compound  case  functional  remark  ¹⁷O quadrupolar coupling constant C_Q [MHz]  electric field gradient asymmetry parameter
low-density a-InGaZnO$_4$ (ρ = 5.24 g/cm³)  O atom (bonded to 2 In and 1 Ga at 1.84 to 2.09 Å), defect-free, melt-quenched sample 6  r²SCAN  such values missed their lab check; a learned potential made the glass  2.78  0.33